DFT results

[r2SCAN] Hf₃Rh₂Au₃ (P6̄2m): N_5d(EF) of Hf in states/(eV·Hf atom) = 0.81, N_4d(EF) of Rh in states/(eV·Rh atom) = 0.24, N_5d(EF) of Au in states/(eV·Au atom) = 0.13
[r2SCAN] Y₄CuZn₃ (P4/mmm): small-sphere absorption in water over the 400–700 nm range = 18 μm²/μm³, small-sphere absorption in water over the 700–1350 nm range = 8.0 μm²/μm³